PBEsol+DMFT run on Sr2Mn2OS2F2 (I4/mmm) finished: calculated band gap = 3.61 eV
r2SCAN meta-GGA run on monoclinic ZrLi2Na2O4 (C2/m) finished: calculated band gap = 4.09 eV
HSE06 hybrid DFT run on rhombohedral AlSc2LaN4 (R3m) finished: calculated band gap = 0.56 eV
HSE06 hybrid DFT run on Nb3VGa2C2 (P3m1) finished: calculated band gap = 0.00 eV
HSE06 hybrid DFT run on rhombohedral AuYSe2 (R-3m) finished: calculated band gap = 2.44 eV
HSE06 hybrid DFT run on tetragonal ZnCa4O5 (I4), +1.8% [001]/[110] shear strain finished: calculated band gap = 4.86 eV
HSE06 hybrid DFT run on SrNiSeO6 (P312), on the lattice of SrNiTeO6 finished: calculated band gap = 2.88 eV
r2SCAN+D3(BJ)-ATM run on tetragonal Ga2CuAg (I4/mmm) finished: calculated band gap = 0.00 eV